DFT results

Formula; System; Method; Remark; Result
freestanding (101)-oriented Hf0.5Zr0.5O2 thin film 8 cation layers thick, cut from the ferroelectric orthorhombic Pca2_1 phase; polarization along the c axis, alternating Hf/Zr layers, bare surfaces; PBEsol on r²SCAN+rVV10 geometries; "not checked against measurements; includes the effect of the field from its faces' net charge"; "slab energy in excess of the bulk crystal divided by the total area of both surfaces 1.832 J/m²; relative energy ΔE referenced to monoclinic P21/c bulk 581.2 meV per cation"
t-HfO2 (001) slab in vacuum (P42/nmc, 6 cation layers); top and bottom surfaces each with 1 HF added per 25 Å², Miller indices of the 3.6 × 3.6 × 5.2 Å cell; r²SCAN+rVV10; "not checked against measurements; the film left that phase as it relaxed, and what it became depends on the search"; "slab energy in excess of the bulk crystal and free HF at 0 K, divided by the total area of both surfaces -0.042 J/m²; energy with respect to the bulk monoclinic (P21/c) phase and isolated HF at 0 K 116.7 meV per cation; energy of adsorption on the initially bare film, per HF (negative when energetically favoured) -2.882 eV"
freestanding (011)-oriented ZrO2 thin film 8 cation layers thick, cut from the ferroelectric orthorhombic Pca2_1 phase; bulk polarization along c, 1×2 supercell, OH⁻ on the positive termination and H⁺ on the negative one, each at a coverage of 1 per 76 Å² cell; LDA on r²SCAN+rVV10 geometries; "not checked against measurements; includes the effect of the field from its faces' net charge"; "slab energy in excess of the bulk crystal and free H2O at 0 K, divided by the total area of both surfaces 1.471 J/m²; energy with respect to the bulk monoclinic (P21/c) phase and isolated H2O at 0 K 474.4 meV per cation"